a collision-limit estimate on CCSD(T)//PBE0-D3(BJ) predicts that the gas-phase reaction Sn(NMe2)3(OH) → Sn(NMe2)2(OH) + NMe2 (remark: not checked against measurements) has a log10 of an upper bound on the high-pressure rate constant in s⁻¹ (200 °C) of -6.9, a log10 of an upper bound on the high-pressure rate constant in s⁻¹ (300 °C) of -2.2 and a log10 of an upper bound on the high-pressure rate constant in s⁻¹ (400 °C) of 1.1. a collision-limit estimate on ωB97M(2)//PBE0-D3(BJ) gives the gas-phase reaction MoCl5(NH2Me) → MoCl5 + MeNH2 (remark: not checked against measurements) a log10 of an upper bound on the high-pressure rate constant in s⁻¹ (200 °C) of 4.7, a log10 of an upper bound on the high-pressure rate constant in s⁻¹ (300 °C) of 7.1 and a log10 of an upper bound on the high-pressure rate constant in s⁻¹ (400 °C) of 8.7.